DFT results

Crystal & Space group & Method & Shear modulus of elasticity [GPa] & Tensile modulus [GPa] & experimental value \\
\hline
K3BiS3 & P213 & r2SCAN+rVV10 & 11 & 28 & - \\
rhombohedral Ca2 Co3 O8 & R-3m & r2SCAN+U & 61 & 159 & - \\
SbP & P2/m & r2SCAN+rVV10 & 22 & 54 & - \\
CsBaPd6Si2 & P6/mmm & r²SCAN & 8 & 21 & - \\
rhombohedral In2 Mg1 N2 & R-3m & r²SCAN & 64 & 161 & - \\
KNaHfGeO5 & P21 & r2SCAN+rVV10 & 43 & 112 & - \\
hexagonal Al2 As2 Ba1 & P6_3/mmc & LDA & 37 & 91 & - \\
monoclinic Co1 Ge8 Mo3 & C2/m & r²SCAN & 109 & 264 & - \\
orthorhombic B3 Nb1 V1 & Cmcm & r²SCAN & 232 & 550 & - \\
cubic Ag11 Be1 Mg4 & Pm-3m & r²SCAN & 20 & 57 & - \\
δ-TiN & - & r²SCAN & 202 & 495 & shear modulus 176.2 GPa, Young's modulus 440 GPa \\
Cs3SiB11H2 & I4mm & r2SCAN+rVV10 & 29 & 73 & - \\
rhombohedral C4 Ce1 Nb2 Ta1 & R-3m & r²SCAN & 175 & 429 & - \\
monoclinic Hg2 In3 S12 Sc1 Sn2 & C2/m & r2SCAN+rVV10 & 22 & 58 & - \\
trigonal As2 S3 Y4 & P-3m1 & r2SCAN+rVV10 & 22 & 56 & - \\
K2Sn2S5 & C2/c & r²SCAN & 15 & 39 & - \\
TaNbSnC & R-3m & r²SCAN & 96 & 242 & - \\
Mg4Al6OS12 & I-43m & r²SCAN & 24 & 64 & - \\
rhombohedral Mg1 N2 Sn1 & R-3m & r2SCAN+rVV10 & 134 & 323 & - \\
perovskite InCrO3 & - & r2SCAN+U & 99 & 257 & - \\
rhombohedral Sb1 Sn4 Te2 & R3m & r²SCAN & 18 & 45 & - \\
tetragonal C2 Ta1 Zr1 & I4_1/amd & r²SCAN & 207 & 501 & - \\
tetragonal Fe1 Mn1 Sb1 & P4/nmm & r²SCAN & 36 & 95 & - \\
tetragonal Ba3 In2 O6 & I4/mmm & r²SCAN & 42 & 110 & - \\
MoSeCl & F-43m & r²SCAN & 39 & 97 & - \\
rhombohedral Au2 La1 Pt3 & R3m & LDA & 67 & 179 & - \\
orthorhombic Os1 Sc2 Si2 & Pbam & r²SCAN & 93 & 230 & - \\
tetragonal Li1 Mg1 Na1 Se4 Sn1 & I-4 & r2SCAN+rVV10 & 9 & 24 & - \\
K4SiSeS3 & P-43n & r2SCAN+rVV10 & 12 & 31 & - \\
monoclinic Ca1 Hf2 N5 Ti2 & C2/m & r²SCAN & 168 & 406 & - \\
2H-NbS2 & P63/mmc & r2SCAN+rVV10 & 33 & 81 & - \\
alpha-B2O3 & - & r²SCAN & 50 & 114 & B2O3 (amorphous): Young's modulus 17 GPa; B2O3 (amorphous, glass): shear modulus 6.55 GPa (298 K) \\